chalcopyrite In0.5Al0.5As, (101) surface, terminated by half a plane of As, with In beneath, from the bulk band edges; HSE06; ionization potential 5.24 eV
selenate jarosite KFe3(SeO4)2(OH)6, (01-12) surface, O-terminated, with 3 O beneath, from the bulk band edges; HSE06; ionization potential 8.52 eV
FeIn(AsO4)2 (space group I-4m2, tetragonal), (101) surface, In-terminated, with 2 O beneath, from the bulk band edges; HSE06; ionization potential 9.80 eV
Ba3Sc4O9 (space group R-3m, rhombohedral), (01-12) surface, BaO-terminated, with O beneath, from the bulk band edges; r2SCAN; ionization potential 4.25 eV
B-type Tb2Si2O7, (001) surface, O-terminated, with O, O and Si beneath, from the bulk band edges; HSE06 (remark: 4f levels left out); ionization potential 8.08 eV
CsNaMoO4·2H2O (space group P2_12_12_1, orthorhombic), (010) surface, terminated by half a plane of O, with H, half a plane of O and MoOH beneath, from the bulk band edges; r2SCAN; ionization potential 7.03 eV
Mg2TeS (space group I-42d), (110) surface, ending in Mg over TeS, from the bulk band edges; HSE06; ionization potential 6.39 eV
Ag2GaBS4 (space group I-4, tetragonal), (102) surface, S-terminated, with Ag2GaBS beneath, from the bulk band edges; HSE06; ionization potential 6.43 eV